Calculated properties

compound; space group; case; functional; result
Mg2NiF6; P42/mnm, No. 136; T/K = 300; r2SCAN+U; "lattice thermal conductivity κL in the a direction 13 W/m-K; phonon thermal conductivity along b 13 W/m-K; lattice thermal conductivity along the c axis 17 W/m-K"
Mn(CO3)2; P21/c, No. 14; T/K = 600; r2SCAN+U; "lattice thermal conductivity κL in the a direction 5.8 W/m-K; phonon thermal conductivity along b 1.8 W/m-K; lattice thermal conductivity along the c axis 4.3 W/m-K"
La3AgSnS7; P63; at 300 K; r2SCAN meta-GGA; "lattice thermal conductivity κL in the a direction 1.3 W/m-K; phonon thermal conductivity along b 1.3 W/m-K; lattice thermal conductivity along the c axis 2.2 W/m-K"
CoMnTeO6; P42nm, No. 102; T/K = 300; r2SCAN+U; "phononic part of the thermal conductivity 24 W/m-K; lattice contribution to thermal conductivity in the isotopically pure limit 24 W/m-K; lattice thermal conductivity at a grain size of 100 nm 12 W/m-K; thermal diffusivity due to phonons 8.2 mm²/s; CV per unit volume 2.90 MJ/(m³ K); anharmonic linewidth/frequency (heat-capacity-weighted, %) 0.80"